WC predicts that ScAgZnSn (Pmmm) has a D(E) averaged from about 0.2 eV below to about 0.2 eV above E_F of 0.501 states/eV per atom and a mean magnitude of the group velocity on the Fermi surface of 6.109 10⁵ m/s.
PET-OMAD-S (machine-learned potential) predicts that In2STe2 (Imm2) has a mean phonon thermal conductivity κ_ph at a temperature of 300 K of 1.979 W/(m K) and an orientation-averaged phonon thermal conductivity at 300 K for isotopically pure material of 1.994 W/(m K).
rSCAN predicts that HfAg2 (P6/mmm) has a formation enthalpy of 0.01 eV atom⁻¹.
When Cu2O (Pn-3m) is measured, the band gap is 2.1 eV (298 K). PBE0 predicts that cuprite (Cu2O) has a computed energy gap of 2.84 eV.
PET-MAD-S 1.6 (machine-learned potential) gives BeZnTeSe (Pmc2_1) a G_H of 34.57 GPa, an aggregate Young's modulus Y (VRH) of 86.29 GPa, a highest zone-center phonon frequency of the computed cell of 469.3 1/cm, an energy of mixing ΔE_mix (reference states: BeZnTe2 and BeZnSe2, both in space group Pmc21) of 40.63 meV/atom, a Poisson's ratio (Hill) of 0.248 and a polycrystalline longitudinal sound velocity of 4.474 km/s.
PET-OMAD-S (machine-learned potential) predicts that Ca2Zn2SiGe (P-6m2) (remark: without LO-TO splitting) has a maximum zone-center phonon frequency (no LO-TO splitting) of 313 1/cm.
DFT-PBEsol gives Ti2VGeSi5 (C2) a D(E) averaged from about 0.2 eV below to about 0.2 eV above E_F of 0.346 states/eV per atom, a G_H of 134.6 GPa, an aggregate Young's modulus Y (VRH) of 315.0 GPa, a Poisson's ratio (Hill) of 0.170, a polycrystalline longitudinal sound velocity of 8.334 km/s and a polycrystalline shear wave velocity of 5.253 km/s.
PET-MAD-S 1.6 (machine-learned potential) predicts that MgCd3TeS2Se (Pm) has a bulk elastic modulus of 50 GPa.